With r2SCAN+rVV10//rev-vdW-DF2, we obtain for the formation of 2 O* from surface-bound O2 on the (0001) facet of Ru with an adlayer of 1.9 acetylacetonate ligands per nm² (1.59 nm² cell, acac: acetylacetonate) (remark: the same calculation in rev-vdW-DF2 missed its lab check on clean surfaces' barriers; any barrier to entering the layer is left out; no saddle, as the path falls straight to the products) an energy of the proposed path's top relative to the gas-phase reactant of -2.19 eV.